DFT results

DFT (r2SCAN) predicts that L12 Ni₃Sn (uniaxial [001] strain of +1.2%) (remark: doubtful: the average over energy may be far from the value at the Fermi level itself, and can even change the other way) has a mean density of states in a window of roughly ±0.2 eV centred on EF of 0.678 states/eV per atom.

DFT (r2SCAN) predicts that γ''-NbNi₃ (-0.75% biaxial strain parallel to (001)) has a mean density of states in a window of roughly ±0.2 eV centred on EF of 0.389 states/eV per atom, a Fermi velocity averaged over the Fermi surface of 4.266 10⁵ m/s, a strain energy per atom of 1.571 meV per atom and an average of the two in-plane principal stresses (tension taken as positive) of -2.584 GPa.

DFT (PBEsol) predicts that Mn₃CoNi₄ (P4/mmm) (-1.5% biaxial strain parallel to (001)) has a mean density of states in a window of roughly ±0.2 eV centred on EF of 1.375 states/eV per atom, a spin polarisation in the vicinity of the Fermi level of 7.80 %, a largest local magnetic moment (spin contribution) of 1.713 μB and an average of the two in-plane principal stresses (tension taken as positive) of -4.210 GPa.

LDA (VWN) predicts that Nb3Cr2Mo4 (P-3m1) (remark: doubtful) has a mean density of states in a window of roughly ±0.2 eV centred on EF of 0.638 states/eV per atom.

r2SCAN-L gives PtNb₂Se₆ (C2/m) (+1.6% biaxial strain parallel to (010)) a mean density of states in a window of roughly ±0.2 eV centred on EF of 0.184 states/eV per atom.

r2SCAN+D4 gives In₂B₂NAs₃ (Amm2) a mean density of states in a window of roughly ±0.2 eV centred on EF of 0.398 states/eV per atom.

DFT (PBEsol) predicts that AgCu (P4/mmm) (uniaxial [100] strain of -1%) has a mean density of states in a window of roughly ±0.2 eV centred on EF of 0.286 states/eV per atom and a strain energy per atom of 0.471 meV per atom.

DFT (r2SCAN) gives FeCoPCl (Pmm2) (cell parameters taken from FeCoPBr) a mean density of states in a window of roughly ±0.2 eV centred on EF of 0.654 states/eV per atom and a Fermi velocity averaged over the Fermi surface of 2.269 10⁵ m/s.